Interstitial C in monoclinic HfO2 in P21/c (charge +3, spin 1/2, about C1 symmetry, nucleus: Hf with 7 O at 2.03 to 2.23 Å and 1 C at 2.62 Å, 2.62 Å from the atom with the most spin) was studied in HSE06 (remark: this charge is never the stable one), where its Voronoi spin population of the atom equals 0.006 electrons and its d-orbital spin population in the atom's PAW sphere equals 0.004 electrons. Within r²SCAN on HSE06 geometries, a vacancy complexed with a vacancy in silicon-I (charge -1, spin 1/2, about Cs symmetry, nucleus: Si with 3 Si at 2.37 to 2.44 Å, 4.36 Å from the atom with the most spin, mean of 2 alike) (remark: the ground state is unsure; may not be the lowest state of this charge; may be spin-contaminated; not the lowest state that a search found) is found to have a Voronoi spin population of the atom of 0.072 electrons.